First-principles data

| formula | space group | system | method | lattice thermal conductivity within one 100 nm grain (a) [W/(m K)] | lattice thermal conductivity within one 100 nm grain (b) [W/(m K)] | lattice thermal conductivity within one 100 nm grain (c) [W/(m K)] |
|---|---|---|---|---|---|---|
| thallium nickel selenide (Tl2Ni3Se4) | Fmmm, #69 | at 300 K | r2SCAN | 0.82 | 0.82 | 0.17 |
| PbO | Pnma | at 300 K | r2SCAN+rVV10 | 0.64 | 5.0 | 3.6 |
| lanthanum gadolinium oxide (La7GdO12) | I2_12_12_1, #24 | at 600 K | r2SCAN | 2.3 | 2.3 | 2.2 |
| AlNOSr | Pca2_1, #29 | at 300 K | r2SCAN | 2.9 | 2.0 | 3.6 |
| Mg2SeS | R-3m | at 300 K | r2SCAN | 4.3 | 4.3 | 3.7 |
| NaFe2(HPO4)(PO4) | P-1 | at 300 K | r2SCAN+U | 1.2 | 1.0 | 0.91 |
| Ca7CuPt2O12 | C2 | at 600 K | r2SCAN | 1.8 | 1.4 | 1.8 |
| LaMg2ZnP3 | P63/mmc | at 600 K | r2SCAN | 3.7 | 3.7 | 1.1 |
| B2Co2O5 | P-1, #2 | at 600 K | r2SCAN+U | 2.8 | 2.4 | 2.4 |
| Y3SbO3 | C2/m | at 300 K | r2SCAN | 1.6 | 2.5 | 1.3 |
| Mg2ZnF6 | Pnnm | at 300 K | r2SCAN | 3.3 | 6.2 | 5.3 |
| GeIn2N4Zn | I-42m, #121 | at 600 K | r2SCAN | 9.4 | 9.4 | 7.9 |